First-principles data

Q: What does HSE06-D3(BJ)//r2SCAN+rVV10 with a ωB97M-V cluster correction give for the etch step (*Ge)GeH2F + H(g) → *Ge• + GeH3F(g) (H• breaking the last Ge-Ge back bond) on Ge(111) capped by a monolayer of H, one on each topmost Ge (1.25 nm² cell) (remark: not checked against measurements)?
A: The E_ads before reaction (negative = bound) is 0.04 eV, the overall reaction energy, separated reactants to separated products is -0.96 eV, the reaction energy from the separated reactants to the adsorbed products, before desorption is -1.23 eV and the E_des of the gaseous product is 0.27 eV.

Task: estimate the LAK on r2SCAN geometries result for heavily Sn-doped InN (P6₃mc) at a doping level of 8.9×10²⁰ cm⁻³ (2.78% of In replaced) (periodic array of neutral dopants, at the undoped r2SCAN lattice, no spin-orbit coupling) (remark: the same calculation in HSE06 missed its lab check).
Answer: computed bandgap shift upon doping, measured between the host-like band edges -0.046 eV

Q: What does one-shot HSE06 on r2SCAN+rVV10 orbitals and geometries give for a free-standing (010) slab of monoclinic (P21/c) Hf0.5Zr0.5O2 with 6 cation layers (Hf and Zr in alternate planes, at +3% biaxial strain, bare) (remark: not checked against measurements; the k-mesh can miss a band edge)?
A: The IP (average of both sides) is 8.70 eV and the average electron affinity (EA) of the top and bottom surfaces is 3.58 eV.

Task: estimate the HSE06 ΔSCF on r2SCAN+rVV10 geometries result for a Si atom (bonded to 3 H and Si) of intact adsorbed Si2H6 on hydroxylated monoclinic ZrO2(-111), with 4.5 bridging OH per nm² (coverage 0.75 per nm²) (remark: its lab check passed, but had no case like this; a bond of the surface opens).
Answer: Si 2p3/2 binding energy (referenced to the vacuum level of the adsorbate-free surface, calibrated to one measured line) 104.26 eV

Task: estimate the DFT (r2SCAN) result for an O atom (bonded to 3 Ga; 2.09 Å from the defect) at an O vacancy with one H 3.9 Å away (charge -1; as H on metal; the missing O was bonded to 1 Ga and 3 Zn; the metals nearest to the vacant site are Ga at 1.6 Å, Zn at 1.6 Å, Ga at 2.0 Å, Ga at 3.2 Å and Ga at 3.3 Å) in a-In–Ga–Zn–O with cation ratio In:Ga:Zn = 1:3:2 (remark: such values missed their lab check; a learned potential made the glass; it may ionize in a larger cell; metals trap two of the electrons, and in HSE06 such forms are almost never as stable as charge +1).
Answer: ¹⁷O quadrupolar coupling constant C_Q 5.07 MHz and asymmetry parameter η of the electric field gradient tensor 0.73

Task: estimate the DD-PBE0 on HSE06 geometries result for Co on B's site in BN [F-43m] (charge 0, spin 1, about Cs symmetry, nucleus: Co with 4 N at 1.77 to 1.79 Å, part of the defect and with the most spin).
Answer: N↑ − N↓ in the atom's Voronoi cell 1.611 electrons

Task: estimate the DFT (r2SCAN) result for Ba-doped tetragonal (P42/nmc) ZrO2 with Ba on 6.25% of cation sites and compensating vacancies on 3.12% of O sites (clamped to the polar phase's (111) plane at -2% biaxial strain, in its own lowest orientation, one quasi-random Zr30Ba2O62 cell) (remark: the same calculation in r2SCAN+rVV10 missed its lab check; the tetragonal cell is distorted, and is tetragonal only on average).
Answer: energy relative to the polar orthorhombic Pca2_1 film -20.4 meV per formula unit

Task: estimate the HSE06 (relaxed in HSE06) + transition-state theory with r2SCAN prefactors result for an O vacancy holding one H in amorphous In-Si oxide (In:Si = 14:1) (mean over sites) (remark: a learned potential made the glass; not checked against measurements; in r2SCAN it would probably ionise first at some sites).
Answer: log10(rate/s⁻¹) at T = 100 °C, hydroxyl formation from H bound to metal, lowest-barrier hop, defect charge +1 -0.1, log10(rate/s⁻¹) at T = 250 °C, hydroxyl formation from H bound to metal, lowest-barrier hop, defect charge +1 3.7 and log10(rate/s⁻¹) at T = 400 °C, hydroxyl formation from H bound to metal, lowest-barrier hop, defect charge +1 5.8

Task: estimate the hybrid DFT (HSE06) result for In on Hf's site next to S on O's site in monoclinic HfO2 [P21/c] (charge 0, spin 1/2, on the O site with 3 Hf at a mean 2.08 Å, about C1 symmetry, nucleus: S with 1 In at 2.36 Å, 2 O at 2.36 to 2.62 Å and 3 Hf at 2.46 to 2.84 Å, part of the defect and with the most spin) (remark: this charge is never the stable one).
Answer: quadrupole coupling constant (QCC) eQV_zz/h for sulfur-33 -29.0 MHz, ηQ 0.31, N↑ − N↓ in the atom's Voronoi cell 0.474 electrons, s contribution to the site's PAW-sphere spin magnetisation 0.014 electrons, p-orbital spin population in the atom's PAW sphere 0.310 electrons and d-orbital spin population in the atom's PAW sphere 0.005 electrons

Q: What does r2SCAN+rVV10 give for α-In2Se3-type monolayer AlInSe3 (Se-Al-Se-In-Se, bottom to top) (the polar form is the one with its fourfold metal below, uniform polarization reversal at fixed lattice, at the transition state) (remark: not checked against measurements)?
A: The d_min(Al–Se) for Al with CN = 6 is 2.47 Å, the longest Al-Se distance for 6-coordinate Al is 3.05 Å, the d_min(In–Se) for In with CN = 6 is 2.54 Å and the longest In-Se distance for 6-coordinate In is 3.75 Å.

Task: estimate the harmonic transition-state theory on rev-vdW-DF2 result for the Cl-loss step SiCl3N(C(CH3)(NCH3))(CH3)* → SiCl2N(C(CH3)(NCH3))(CH3)* + Cl* on the mixed Ni/Si-terminated NiSi(010) slab (axes b < a < c) (remark: this method missed its lab check on barriers; the saddle is mainly another motion than the bond's breaking).
Answer: log10 of the reverse rate constant in s⁻¹ at 300 °C, per site at unit coverages -3.0 and log10 of the reaction probability per incident gas molecule at 300 °C 0.0

Task: estimate the HSE06 on r2SCAN geometries result for a Ga atom (bonded to 4 O at 1.79 to 1.88 Å) in non-crystalline Ga2O3 (defect-free, quenched sample 8) (remark: such values missed their lab check; a learned potential made the glass; the sign means little, as η is near 1).
Answer: ⁷¹Ga quadrupolar coupling constant C_Q -13.0 MHz

Q: What does DFT (r2SCAN) give for Te on O's site in alpha-Al2O3 [R-3c] (net spin 0 μB at charge 0 and 1 μB at charge -1) (remark: one charge is never the lowest (negative U); one charge would lose its carrier to a band; from an extrapolated curve; such values missed their lab check)?
A: The relaxation energy in charge state -1, from the equilibrium geometry of charge state 0 is 3.07 eV.

Task: estimate the HSE06 on r2SCAN geometries result for a Zn atom (bonded to 3 O at 1.81 to 2.02 Å) in a-In–Ga–Zn–O with cation ratio In:Ga:Zn = 2:1:3 (defect-free, quenched sample 5) (remark: such values missed their lab check; a learned potential made the glass).
Answer: C_Q (e²qQ/h) of ⁶⁷Zn 52.3 MHz

Q: What does r2SCAN+rVV10 with HSE06 band edges give for the Fe_{Mg} defect in ordered Mg0.5Zn0.5Se [P-4m2] (an ordered alloy) (remark: this method missed its lab check on levels)?
A: The zero-phonon line energy E_ZPL for capture of an electron by the defect with charge +1 is 1.87 eV, the structural relaxation energy after a defect of charge +1 captures an electron is 0.27 eV, the average phonon energy for electron capture in charge state +1 is 27 meV, the lower-bound estimate of the Huang–Rhys parameter S for electron trapping in charge state +1 is 10.1, the classical barrier for nonradiative electron capture in the +1 charge state is 2.38 eV and the photoluminescence linewidth at 300 K for recombination of a conduction-band electron with the defect in charge state +1 is 0.29 eV.

Task: estimate the r2SCAN+rVV10 result for the band of the rock of GeH3 bonded to Si (mixed with the motion of the slab's own bonds; 2 modes per cell) at the reacting site after the step GeH4(g) → GeH3* + H* (at the two atoms of one dimer (bare Si and bare Si)) on clean Si(001)-(2×1) surface (2.4 nm² cell) (remark: not checked against measurements; the product may have lower forms).
Answer: per-cell infrared absorption intensity for light polarized normal to the surface 1.1 km/mol

Q: What does binary-encounter-Bethe (BEB) theory on G0W0 levels//ωB97X-D3(BJ) give for gaseous SiCl(OH)2 (name: chlorodihydroxosilicon) (remark: this method missed its lab check)?
A: The maximum of the total ionization cross section σ_ion(E) for electron collisions is 10.1 Å².

Task: estimate the hybrid DFT (HSE06) result for an O vacancy with added NH near the interface of amorphous SiO2 on amorphous InGaZnO4 (2.2 Å into the amorphous InGaZnO4 from interface 1) (remark: one site in one model; a lower structure may be missing; includes a wider rearrangement of the stack; not checked against measurements).
Answer: NH-radical binding energy (bound if >0), q = +2 before and after binding 2.30 eV

Task: estimate the ωB97M(2) with measured sublimation enthalpies and rev-vdW-DF2's formation energy of the solid result for the reaction MoH2Cp2(g) + 2 SiH4(g) → MoSi2(s) + 10/3 CH3CCH(g) + 10/3 H2(g) (remark: the same calculation in ωB97M-V missed its lab check).
Answer: enthalpy of reaction at 298 K 2.14 eV

Task: estimate the HSE06 ΔSCF on r2SCAN+rVV10 geometries result for a surface As atom (bonded to H and 3 Ga; 0.4 Å below the adsorbate-free surface's top heavy atom) beside the adsorbed product of the step H2O → OH* + H* (H2O dissociates at a bond to H) on clean (110)-oriented GaAs surface (coverage 0.74 per nm²) (remark: its lab check passed, but had no case like this; the product may have lower forms).
Answer: As 3d5/2 CLS relative to the substrate component 0.59 eV

Task: estimate the r2SCAN with HSE06 band edges result for the C_{As} defect in ordered Ga0.875Al0.125As [F-43m] (an ordered alloy, on the 16e site with 1 Al + 3 Ga neighbours at a mean 2.45 Å, with the pure elements as reservoirs) (remark: not checked against measurements).
Answer: formation energy with the Fermi level at midgap 2.23 eV and most stable charge state with the Fermi level at midgap -1 e

Task: estimate the DFT (LDA) result for an antiparallel bilayer of GaSe-type AlS on GaS sliding from AbbA BaaB to AbbA CbbC stacking (sites lettered from the bottom, anions in capitals, strained to a common lattice) (remark: not checked against measurements).
Answer: peak interlayer shear stress (out of AbbA BaaB stacking) 289 MPa

Q: What does LAK on r2SCAN geometries give for a Zn atom (bonded to 3 O; to 4 O without the defect; 1.76 Å from the defect) at an O vacancy (charge 0; the missing O was bonded to 4 Zn; nearest metals Zn at 1.6 Å, Zn at 1.7 Å, Zn at 1.8 Å, Zn at 2.0 Å and Zn at 3.4 Å) in amorphous In-Zn oxide (In:Zn = 1:5) (remark: such values missed their lab check; a learned potential made the glass)?
A: The C_Q (e²qQ/h) of ⁶⁷Zn is -28.9 MHz.

Q: What does hybrid DFT (HSE06) give for Ir on Si's site in α-quartz SiO2 [P3221] (charge -2, spin 1/2, about C1 symmetry, nucleus: O with 1 Si at 1.58 Å and 1 Ir at 2.03 Å, 2.03 Å from the atom with the most spin) (remark: the sign means little, as η is near 1)?
A: The electric quadrupole interaction constant eQV_zz/h of O-17 is 3.74 MHz and the ηQ is 1.

Q: What does LAK on r2SCAN geometries give for a Zn atom (bonded to 4 O; 3.11 Å from the defect) at an O vacancy holding one H (charge +1; as H on metal; the missing O was bonded to 1 Ga and 2 Zn; nearest metals Ga at 1.8 Å, Zn at 2.1 Å, Zn at 2.8 Å, Zn at 3.2 Å and Zn at 3.3 Å) in amorphous In-Ga-Zn oxide (In:Ga:Zn = 1:1:4) (remark: such values missed their lab check; a learned potential made the glass)?
A: The C_Q (e²qQ/h) of ⁶⁷Zn is 44.4 MHz.

Q: What does DFT (r2SCAN) give for NbN [Fm-3m] (in uniaxial strain normal to (100), lateral lattice held) (remark: not checked against measurements; in r2SCAN the structure is unstable, or nearly so, even before it's strained; earlier instabilities weren't tested)?
A: The ideal strength with lateral strains fixed at zero (first peak in true stress) is 35.2 GPa, the engineering strain at the peak of the tensile stress–strain curve is 15 % and the ideal strength normalized by the longitudinal modulus is 0.051.

Task: estimate the LC-ωPBE-D3(BJ)/SMD//B3LYP-D4 with no outer waters result for the aqueous conversion of [Bi(H3SiO4)(OH)(H2O)5]⁺ (distorted pentagonal bipyramidal, singlet, ligand bound by 1 O, protonated at O ×3) to [Bi(H3SiO4)(OH)(H2O)4]⁺ (pentagonal pyramidal, singlet, ligand bound by 1 O, protonated at O ×3) (balanced by liquid water; ligand, in any protonation state: silicate) (remark: not checked against measurements).
Answer: ΔG° at 25 °C -14.4 kJ mol⁻¹

Task: estimate the B3LYP-D4/C-PCM result for the second intermediate in the aqueous cleavage of the Si-Si bond of SiH2-Si on an edge of a ten-atom cage cut from silicon and capped with H, as on a (100) face (a cluster model of silicon) by NH2O⁻ (3 further explicit waters, etchant at 1 mol/L, associative path; at this point: with the bond broken and a new group on the center).
Answer: silicon–silicon separation along the bond to the leaving group 2.905 Å, silicon–oxygen distance in the new bond 1.755 Å and angle subtended at the central atom by the added group and the leaving group 178 degrees

Task: estimate the DFT-PBEsol result for Ag segregated at the Σ5 (310)[001] symmetric tilt grain boundary in fcc Ir (one solute atom per 0.94 nm²) (remark: only its sign in r2SCAN was checked against measurements).
Answer: ΔW_sep per solute atom (Rice-Wang), as-cleaved solute site, negative for embrittlement -0.54 eV

Q: What does r2SCAN+rVV10 give for w-Zn0.67Mg0.33O with 4.17% Ti and 4.17% compensating vacancies on the cation sublattice (stress-free, one quasi-random Zn28Mg16Ti2O48 cell) (remark: not checked against measurements; the cell is held, and may deform if free)?
A: The ε⊥(0) relative to c at fixed strain is 7.45 and the static dielectric constant parallel to c at constant strain, ε∥^S is 14.41.

Q: What does r2SCAN+rVV10 give for polar Pca2₁ HfO2 containing La on 6.25% of cation sites together with compensating O-site vacancies on 1.56% of O sites ((001) film at -3% biaxial strain, one quasi-random Hf30La2O63 cell, lowest unconstrained path found for polarization reversal in 32 formula units)?
A: The volume per cation at the transition state is 32.42 Å3 and the computed band gap (at the transition state) is 4.1 eV.

Task: estimate the B2GP-PLYP-D3(BJ)//ωB97X-D3(BJ) result for the gas-phase dissociative ionization e⁻ + AsH(NEt2)2 → AsH(NEt2)⁺ + NEt2 + 2 e⁻ (remark: not checked against measurements).
Answer: minimum energy thermochemically required for the reaction at 0 K 8.71 eV